Computed values

HISS run on single H trapped at an O vacancy in amorphous In–W–O with an In:W cation ratio of 5:1, average over sites (remark: a learned potential made the glass; not checked against measurements) finished: reaction energy per H of filling the vacancy from H2 gas (negative if favourable) (charge 0 when empty and +1 when filled, Fermi level at the conduction band minimum) = -0.17 eV